Formula; Symmetry; Case; Theory; Remark; Ionization potential [eV]; lab value
copper manganese bismuth selenide (CuMnBiSe₃); P2₁/m, monoclinic; (010) surface plane, 7.8-Å-thick slab; HISS; not the ground state; 6.00; -
NaKGe₂As₂; P3m1, trigonal; (11-20) surface plane, 5.7-Å-thick slab; LAK; -; 3.48; -
PbK₂SeTe; P2₁/m, monoclinic; (010) surface plane, 9.0-Å-thick slab; DFT-PBEsol; -; 3.85; -
ordered Rb₀.₈K₀.₂H; R-3m, rhombohedral; (11-20) surface plane, 8.3-Å-thick slab; SCAN; -; 3.43; -
dehydroxylated pyrophyllite (Al₂Si₄O₁₁); -; ultrathin sheet, 1L nanosheet; HSE06+D3; -; 8.14; -
imiterite (HgAg₂S₂); P2₁/c, monoclinic; (010) surface plane, 7.9-Å-thick slab; HSE12s; -; 5.94; -
alpha-Sn; Fd-3m; (311) surface, 9.9 Å film, hydrogen-capped; DFT-r2SCAN; -; 4.92; -
kermesite (Sb₂OS₂); -; ultrathin sheet, 2 monolayers; r2SCAN+D3(BJ); -; 5.47; -
Ga₄InAs₄Sb; Imm2, orthorhombic; (100) surface plane, 8.3-Å-thick slab; PBEsol+D3; -; 4.71; -
ordered PbS₀.₅Te₀.₅; C2/m, monoclinic; (001) surface plane, 21.5-Å-thick slab; HISS; -; 4.51; -
potassium sulfide (K₂S₃); Cmc2₁, orthorhombic; (100) surface plane, 3.6-Å-thick slab; DFT-HSE06; -; 5.34; -
SrGeF₆; Fm-3m, cubic; (110) surface plane, 5.9-Å-thick slab; DFT-HSE06; -; 10.12; -
strontium indium oxide (Sr₂In₂O₅); C2/m, monoclinic; (100) surface plane, 19.2-Å-thick slab; HSEsol; -; 4.74; -
LiO; Pnma; (001) surface, 9.2 Å film; r2SCAN+rVV10; -; 4.13; -
ZnLi₂SiS₄; I-4, tetragonal; (100) surface plane, 13.8-Å-thick slab; DFT-PBEsol; -; 6.34; -
lead tin oxide (PbSnO₃); C2/m, monoclinic; (100) surface plane, 12.6-Å-thick slab; WC; -; 6.35; -
yttrium platinum telluride (Y₂PtTe); R-3m, rhombohedral; (11-20) surface plane, 6.1-Å-thick slab; DFT-HSE06; -; 3.29; -
lanthanum yttrium chromium nitride (LaYCrN₄); P2₁/m, monoclinic; (110) surface plane, 7.6-Å-thick slab; DFT-HSE06; -; 4.35; -
tantalum vanadium oxide (TaVO₅); P4/n, tetragonal; (100) surface plane, 10.2-Å-thick slab; DFT-PBEsol; doubtful: the cell's symmetry or starting geometry may have kept it from a lower structure; 7.17; -
CuSbS₂; C2/c, monoclinic; (110) surface plane, 14.7-Å-thick slab; DFT-PBEsol; -; 4.65; CuSbS2 (phase not stated): ionisation energy 4.98 eV (surface cleaned in vacuo, thermally treated, XPS)
indium zirconium chloride (In₂ZrCl₆); C2/m, monoclinic; (001) surface plane, 17.2-Å-thick slab; SOGGA; -; 6.56; -
tin silicide (Sn₂Si₅); C2/m, monoclinic; (001) surface plane, d_slab = 9.2 Å, hydrogen termination; DFT-HSE06; -; 4.92; -
Al5AsSb4; Imm2; (100) surface, 6.4 Å film; HSE12s+SOC; -; 5.39; -
Li6UO6; R-3m; (10-11) surface, 5.2 Å film; DFT-HSE06; -; 5.67; -